Simulation summary

[SevenNet-0 (machine-learned potential)] cubic HfNiAgAl (space group F-43m): lowest optical phonon at the zone centre (negative if imaginary) = 102.6 cm⁻¹
[PBEsol] B3P2As (space group Pmm2), at 16 GPa: lowest optical phonon at the zone centre (negative if imaginary) = 146.2 cm⁻¹